Computed values

hydrogen interstitial (H_i) in a-InGaZnO4 quenched at a rate of 270 K/ps (168-atom sample no. 7) was studied in r2SCAN + transition-state theory (remark: a learned potential made the glass; the activation energy is too high, to judge by measurements), where its activation energy for defect diffusion (charge +1, 100–400 °C) equals 1.08 eV and its log10 D_0 (cm²/s), q = +1, 100–400 °C equals -1.6. H at an interstitial site in amorphous In-Hf oxide (In:Hf = 5:1 at. ratio) (155-atom sample no. 4) was studied in DD-PBE0 + transition-state theory with r2SCAN prefactors (remark: a learned potential made the glass; the activation energy is too high, to judge by measurements on In-Ga-Zn oxides), where its activation energy for defect diffusion (charge +1, 100–400 °C) equals 1.28 eV and its log10 D_0 (cm²/s), q = +1, 100–400 °C equals -1.1. H at an interstitial site in amorphous In-Mg oxide (In:Mg = 5:1 at. ratio) (145-atom sample no. 3) was studied in DD-PBE0 + transition-state theory with r2SCAN prefactors (remark: a learned potential made the glass; the activation energy is too high, to judge by measurements on In-Ga-Zn oxides), where its activation energy for defect diffusion (charge +1, 100–400 °C) equals 1.29 eV and its log10 D_0 (cm²/s), q = +1, 100–400 °C equals -1.2. Within HISS + transition-state theory with r2SCAN prefactors, interstitial H in amorphous In-Ga-Mg-O with an In:Ga:Mg atomic ratio of 1:1:1 (154-atom sample no. 1) (remark: a learned potential made the glass; the activation energy is too high, to judge by measurements on In-Ga-Zn oxides; corrected for the glass's own relaxation) is found to have an activation energy for defect diffusion (charge +1, 100–400 °C) of 1.63 eV and a log10 D_0 (cm²/s), q = +1, 100–400 °C of -0.2. Within r2SCAN + transition-state theory, interstitial H in amorphous In-Si-Zn-O with an In:Si:Zn atomic ratio of 3:1:2 (145-atom sample no. 1) (remark: a learned potential made the glass; the activation energy is too high, to judge by measurements on In-Ga-Zn oxides) is found to have an activation energy for defect diffusion (charge +1, 100–400 °C) of 1.32 eV and a log10 D_0 (cm²/s), q = +1, 100–400 °C of -1.5. H at an interstitial site in amorphous In-W oxide (In:W = 14:1 at. ratio) (156-atom sample no. 4) was studied in r2SCAN + transition-state theory (remark: a learned potential made the glass; the activation energy is too high, to judge by measurements on In-Ga-Zn oxides), where its activation energy for defect diffusion (charge +1, 100–400 °C) equals 1.06 eV and its log10 D_0 (cm²/s), q = +1, 100–400 °C equals -2.6.